Q: What does PBEsol give for BiSbTe3 (space group Cc)?
A: The atomic volume is 32.2 Å³ per atom.

Q: What does N12 give for LaCoSnN (space group P4/nmm) (remark: doubtful)?
A: The atomic volume is 17.5 Å³ per atom.

Task: estimate the PBEsol result for In$_{2}$AgPt$_{3}$ (space group P4/mmm).
Answer: atomic volume 16.8 Å³ per atom

Q: What does rev-vdW-DF2 give for MoSn$_{3}$Se$_{2}$Te$_{6}$ (space group P3m1)?
A: The atomic volume is 28.0 Å³ per atom.